Calculated properties

- clean (0001) surface of ruthenium, band of the antisymmetric C-H stretch of CH3 bonded to N (10 modes per cell) at the reacting site after the step Ti(NMe2)4 → Ti(NMe2)3* + NMe2*, cell area 1.0 nm²: r2SCAN+rVV10 (remark: such values missed their lab check in r2SCAN+rVV10; the product may have lower forms) intensity-weighted harmonic frequency ΣI_iω_i/ΣI_i 2978 1/cm, anharmonic wavenumber estimated from a Morse potential 2841 1/cm, harmonic wavenumber with deuterium substituted for hydrogen 2206 1/cm
- dissociative electron attachment to the pyridine complex WCl₅(C5H5N) in the gas phase yielding WCl₄(C5H5N)⁻ and a neutral Cl atom, py: pyridine: B2GP-PLYP-D3(BJ)//ωB97X-D3(BJ) (remark: not checked against measurements) thermodynamic threshold (T = 0 K) 1.04 eV